First-principles data

Calculations on a sheet of TiSn2S2Se4 (C2/m, monoclinic) (2L) with r²SCAN+SOC yield an electron affinity of 5.73 eV.
Calculations on a CaB2C2(1 0 0) slab (I4/mcm, tetragonal) (5.3 Å thick) with DFT-LDA yield an electron affinity of 3.27 eV.
With HSE06 hybrid DFT, we obtain for a Cs2SnCl2I2(1 0 0) slab (I4/mmm, tetragonal) (11.1 Å thick) an electron affinity of 2.51 eV.
Calculations on a sheet of W2S2SeTe (Cm, monoclinic) (1 layer thick) with HSE06+D3 (remark: doubtful) yield an electron affinity of 3.78 eV.